First-principles data

Task: estimate the optB88-vdW result for Li3TlTe3 [Pm-3m].
Answer: density of states within about 0.4 eV of the Fermi energy 0.398 states/eV per atom

Q: What does DFT (PBEsol) give for hexagonal Fe3Rh3Si2Ge [P-6, No. 174]?
A: The E_form is -0.40 eV/atom.